DFT results

Y3Ru2Zn4 [C2/m], +1% biaxial strain in the (001) plane by PET-OMat-S (machine-learned potential) → energy difference ΔE with respect to the unstrained lattice 1.413 meV/atom, avg. in-plane stress (+ = tension) 1.158 GPa
Mn3AsCl2Br [Pm], under biaxial strain of -0.5% in the (010) plane by SevenNet-0 (machine-learned potential) → energy difference ΔE with respect to the unstrained lattice 0.141 meV/atom, avg. in-plane stress (+ = tension) -0.150 GPa